Computed values

gas-phase reaction AlMe2(NCO) → AlMe2 + NCO; a collision-limit estimate on PBE0-D3(BJ) (remark: not checked against measurements); log10 of an upper bound on the high-pressure rate constant in s⁻¹ at 200 °C: -38.6; log10 of an upper bound on the high-pressure rate constant in s⁻¹ at 300 °C: -28.7; log10 of an upper bound on the high-pressure rate constant in s⁻¹ at 400 °C: -21.7
gas-phase reaction Zr(NMe2)(OH)3 → Zr(OH)3 + NMe2; a collision-limit estimate on CCSD(T)//PBE0-D3(BJ) (remark: not checked against measurements); log10 of an upper bound on the high-pressure rate constant in s⁻¹ at 200 °C: -20.7; log10 of an upper bound on the high-pressure rate constant in s⁻¹ at 300 °C: -13.9; log10 of an upper bound on the high-pressure rate constant in s⁻¹ at 400 °C: -9.1
gas-phase reaction SnMe2(NMe2)2 → SnMe(NMe2)2 + Me; a collision-limit estimate on ωB97M(2)//PBE0-D3(BJ) (remark: not checked against measurements); log10 of an upper bound on the high-pressure rate constant in s⁻¹ at 200 °C: -12.3; log10 of an upper bound on the high-pressure rate constant in s⁻¹ at 300 °C: -6.9; log10 of an upper bound on the high-pressure rate constant in s⁻¹ at 400 °C: -3.1
gas-phase reaction La(allyl)3 → La(allyl)2 + allyl; a collision-limit estimate on ωB97M(2)//PBE0-D3(BJ) (remark: not checked against measurements); log10 of an upper bound on the high-pressure rate constant in s⁻¹ at 200 °C: -13.5; log10 of an upper bound on the high-pressure rate constant in s⁻¹ at 300 °C: -7.7; log10 of an upper bound on the high-pressure rate constant in s⁻¹ at 400 °C: -3.6
gas-phase reaction TaCl4(NC4H8) → TaCl4 + NC4H8, NC4H8: pyrrolidino; a collision-limit estimate on CCSD(T)//PBE0-D3(BJ) (remark: not checked against measurements); log10 of an upper bound on the high-pressure rate constant in s⁻¹ at 200 °C: -16.0; log10 of an upper bound on the high-pressure rate constant in s⁻¹ at 300 °C: -9.7; log10 of an upper bound on the high-pressure rate constant in s⁻¹ at 400 °C: -5.3
the gas-phase reaction GaH2(NCO) → GaH2 + NCO; a collision-limit estimate on r2SCAN-D4//PBE0-D3(BJ) (remark: not checked against measurements); log10 of an upper bound on the high-pressure rate constant in s⁻¹ at 200 °C: -29.9; log10 of an upper bound on the high-pressure rate constant in s⁻¹ at 300 °C: -21.6; log10 of an upper bound on the high-pressure rate constant in s⁻¹ at 400 °C: -15.8
gas-phase reaction Sc(EtCp)3 → Sc(EtCp)2 + EtCp; a collision-limit estimate on r2SCAN-D4//PBE0-D3(BJ) (remark: not checked against measurements); log10 of an upper bound on the high-pressure rate constant in s⁻¹ at 200 °C: -9.3; log10 of an upper bound on the high-pressure rate constant in s⁻¹ at 300 °C: -4.0; log10 of an upper bound on the high-pressure rate constant in s⁻¹ at 400 °C: -0.3
gas-phase reaction CoCl2(NHMe2) → CoCl2 + HNMe2; a collision-limit estimate on PBE0-D3(BJ) (remark: not checked against measurements); log10 of an upper bound on the high-pressure rate constant in s⁻¹ at 200 °C: 3.7; log10 of an upper bound on the high-pressure rate constant in s⁻¹ at 300 °C: 6.1; log10 of an upper bound on the high-pressure rate constant in s⁻¹ at 400 °C: 7.8
gas-phase reaction GaCl2(dmae) → GaCl2 + dmae, dmae: 2-dimethylaminoethoxo; a collision-limit estimate on r2SCAN-D4//PBE0-D3(BJ) (remark: not checked against measurements); log10 of an upper bound on the high-pressure rate constant in s⁻¹ at 200 °C: -25.7; log10 of an upper bound on the high-pressure rate constant in s⁻¹ at 300 °C: -17.6; log10 of an upper bound on the high-pressure rate constant in s⁻¹ at 400 °C: -11.9
gas-phase reaction ZrEt(OMe)3 → Zr(OMe)3 + Et; a collision-limit estimate on r2SCAN-D4//PBE0-D3(BJ) (remark: not checked against measurements); log10 of an upper bound on the high-pressure rate constant in s⁻¹ at 200 °C: -7.7; log10 of an upper bound on the high-pressure rate constant in s⁻¹ at 300 °C: -2.8; log10 of an upper bound on the high-pressure rate constant in s⁻¹ at 400 °C: 0.6
the gas-phase reaction BH2(vinyl) → BH2 + vinyl; a collision-limit estimate on PBE0-D3(BJ) (remark: not checked against measurements); log10 of an upper bound on the high-pressure rate constant in s⁻¹ at 200 °C: -34.5; log10 of an upper bound on the high-pressure rate constant in s⁻¹ at 300 °C: -25.2; log10 of an upper bound on the high-pressure rate constant in s⁻¹ at 400 °C: -18.7
the gas-phase reaction Co(vtms)(CO)2(NO) → Co(CO)2(NO) + SiMe3(vinyl), vtms: vinyltrimethylsilane; a collision-limit estimate on ωB97M(2)//PBE0-D3(BJ) (remark: not checked against measurements; the functionals disagree widely; far from the other functionals); log10 of an upper bound on the high-pressure rate constant in s⁻¹ at 200 °C: -3.4; log10 of an upper bound on the high-pressure rate constant in s⁻¹ at 300 °C: 0.8; log10 of an upper bound on the high-pressure rate constant in s⁻¹ at 400 °C: 3.7
gas-phase reaction Mn(EtCp)2 → Mn(EtCp) + EtCp; a collision-limit estimate on r2SCAN-D4//PBE0-D3(BJ) (remark: not checked against measurements; the functionals disagree widely; a ground state's spin is unsure); log10 of an upper bound on the high-pressure rate constant in s⁻¹ at 200 °C: -9.8; log10 of an upper bound on the high-pressure rate constant in s⁻¹ at 300 °C: -4.2; log10 of an upper bound on the high-pressure rate constant in s⁻¹ at 400 °C: -0.3
gas-phase reaction Mg(OH)2 → Mg(OH) + OH; a collision-limit estimate on r2SCAN-D4//PBE0-D3(BJ) (remark: not checked against measurements); log10 of an upper bound on the high-pressure rate constant in s⁻¹ at 200 °C: -30.7; log10 of an upper bound on the high-pressure rate constant in s⁻¹ at 300 °C: -22.4; log10 of an upper bound on the high-pressure rate constant in s⁻¹ at 400 °C: -16.6
the gas-phase reaction Zn(iPr)2 → Zn(iPr) + iPr; a collision-limit estimate on ωB97M(2)//PBE0-D3(BJ) (remark: not checked against measurements); log10 of an upper bound on the high-pressure rate constant in s⁻¹ at 200 °C: -8.7; log10 of an upper bound on the high-pressure rate constant in s⁻¹ at 300 °C: -3.7; log10 of an upper bound on the high-pressure rate constant in s⁻¹ at 400 °C: -0.2
gas-phase reaction TaF4(NMe2) → TaF4 + NMe2; a collision-limit estimate on ωB97M(2)//PBE0-D3(BJ) (remark: not checked against measurements); log10 of an upper bound on the high-pressure rate constant in s⁻¹ at 200 °C: -21.1; log10 of an upper bound on the high-pressure rate constant in s⁻¹ at 300 °C: -14.1; log10 of an upper bound on the high-pressure rate constant in s⁻¹ at 400 °C: -9.1